We ran r2SCAN on rhombohedral AgPb15Zr16O48 (space group R3) and found that its density is 7.88 g/cm³, its energy above competing phases is 55 meV/atom, its cohesive energy is 6.07 eV/atom and its states at Fermi level is 0.15 per eV per atom.

When CuSn2Sb3 (space group Cc) is calculated with r2SCAN, the density is 5.80 g/cm³, the energy above competing phases is 18 meV/atom, the cohesive energy is 2.98 eV/atom and the states at Fermi level is 0.06 per eV per atom.

When Sr3LaNb3O12 (space group R3) is calculated with r2SCAN, the density is 5.71 g/cm³, the energy above competing phases is 5 meV/atom and the cohesive energy is 6.58 eV/atom.

When AgMgGaTe3 (space group Cm) is calculated with r2SCAN, the density is 5.09 g/cm³, the energy above competing phases is 29 meV/atom and the cohesive energy is 2.92 eV/atom.

We ran r2SCAN on orthorhombic YRuSn2 (space group Cmcm) and found that its density is 8.19 g/cm³, its energy above competing phases is -21 meV/atom, its cohesive energy is 4.77 eV/atom and its states at Fermi level is 0.38 per eV per atom.

When α-Nb2C (space group Pnma) is calculated with r2SCAN+rVV10, the density is 7.83 g/cm³, the energy above competing phases is -64 meV/atom, the cohesive energy is 7.69 eV/atom and the states at Fermi level is 0.20 per eV per atom. Experiment gives Nb2C (hexagonal) a density of 7.8 g/cm³ (298 K). Experiment gives Nb2C (hexagonal, P63/mmc) a cohesive energy of 8.1 eV per atom (atomization energy from thermochemical data at 298 K).

When La2MgRhO6 (space group P21/c) is calculated with r2SCAN, the density is 6.76 g/cm³, the energy above competing phases is -34 meV/atom and the cohesive energy is 6.00 eV/atom.

We ran r2SCAN+rVV10 on Sc2BiSe (space group P63/mmc) and found that its density is 6.62 g/cm³, its cohesive energy is 4.70 eV/atom and its states at Fermi level is 0.558 per eV per atom.